Computed values

formula, symmetry, system, functional, net magnetization [Bohr magnetons per atom]
rhenium niobium sulfide ReNbS4, R3m, on the lattice of ReVS4, r2SCAN+D3(BJ), 0.0